First-principles data

r2SCAN+rVV10//rev-vdW-DF2 gives decomposition of adsorbed CHCCHCHCHC to adsorbed CHCCH and adsorbed CHCHC on the Rh(211) surface (remark: the same calculation in rev-vdW-DF2 missed its lab check; the slab's lower magnetic state isn't used) an activation barrier from the adsorbed reactant of 1.34 eV.
PBEsol predicts that Ta at an interstitial site (Ta_i) in monoclinic hafnium(IV) oxide (ground-state configuration along the migration path) (remark: a rival form or path lies close; not checked against measurements) has a relaxation volume (charge +2, Fermi level at the valence band top) of 14.5 Å³ and a relaxation volume (charge +2, Fermi level at the conduction band bottom) of 17.4 Å³.
HSE06 predicts that a S atom occupying an O lattice site (SO) in C-type dysprosium sesquioxide (remark: an unsure finite-size correction; the host's gap may be too narrow; 4f levels left out) has a transition level above valence band (+6/+4) of 0.94 eV and a transition level below conduction band (+6/+4) of 4.54 eV.
RPBE//rev-vdW-DF2 gives the reaction CFCOH* → CFCO* + H* on Ru(0001) an activation barrier from the adsorbed reactant of 1.26 eV and an energy of the transition state relative to the gas-phase reactant of -2.30 eV.
CCSD(T)//ωB97X-D3(BJ) gives electron-impact dissociative attachment of WO2H gas forming W(O)H and O⁻ (remark: not checked against measurements; some of this molecule's thresholds have a large triples correction) a thermochemical threshold energy at 0 K of 5.98 eV.
LAK on r2SCAN geometries gives a Ga atom (bonded to 4 O at 1.82 to 1.89 Å) (the higher in coupling of 2 such) in amorphous In-Ga-Zn-O (In:Ga:Zn = 1:2:1) (quenched sample no. 2, free of defects) (remark: such values missed their lab check; a learned potential made the glass) a quadrupole coupling C_Q of ⁷¹Ga of 20.1 MHz.
detailed balance with unit sticking on optB88-vdW//rev-vdW-DF2 predicts that N2 on a NiSi(010) surface terminated by both Ni and Si atoms (indexed with b < a < c) (remark: the same calculation in rev-vdW-DF2 missed its lab check on binding energies) has a log10 of the desorption rate constant in s⁻¹ (200 °C) of 12.0, a log10 of the desorption rate constant in s⁻¹ (300 °C) of 12.5 and a log10 of the desorption rate constant in s⁻¹ (400 °C) of 12.8.
r2SCAN predicts that migration of the B interstitial in rutile tin(IV) oxide (P4_2/mnm) (path: the lowest for long-range travel along one line, charge +3) (remark: not checked against measurements) has a migration barrier of 0.98 eV, a migration volume (positive if pressure raises the barrier) of 1.2 Å³, a slope of the migration barrier with tensile biaxial strain in the (001) plane of -70 meV/%, a slope of the migration barrier with tensile strain under uniaxial stress along [100] (minimum over orientations) of -51 meV/% and a slope of the migration barrier with tensile strain under uniaxial stress along [100] (maximum over orientations) of 23 meV/%.
HSE06 predicts that a vanadium atom occupying a Ti lattice site in anatase titanium(IV) oxide (I4_1/amd) (remark: this method missed its lab check on levels) has an emission width at 300 K (hole capture at charge 0) of 0.69 eV.
r2SCAN+rVV10 gives Sr-doped polar orthorhombic ZrO2 (Pca2₁) with Sr on 3.12% of cation sites and charge-compensating vacancies on 1.56% of O sites (εxx = εyy = +2% referred to the polar phase's (111) plane, this phase's own lowest-energy orientation, one SQS realization, Zr31SrO63) (remark: not checked against measurements) a shortest edge of the pseudocubic cell of 5.107 Å, a middle edge of the pseudocubic cell of 5.138 Å and a longest edge of the pseudocubic cell of 5.326 Å.
r2SCAN+rVV10 predicts that single Ni atom on freestanding graphene with a divacancy reconstructed into three pentagons and three heptagons (remark: not checked against measurements) has a barrier to pass through the sheet from where it lands of 2.10 eV.
r2SCAN+rVV10 predicts that an unsupported 6-cation-layer ZrO2 (010) slab cleaved from the monoclinic P21/c phase (2×1 in-plane supercell, unpassivated) (remark: not checked against measurements) has a spacing between cation layers 1 and 2 (counted from the surface, mean of both faces) of 2.410 Å, a spacing between cation layers 2 and 3 (counted from the surface, mean of both faces) of 2.669 Å and a spacing between cation layers 3 and 4 (counted from the surface, mean of both faces) of 2.598 Å.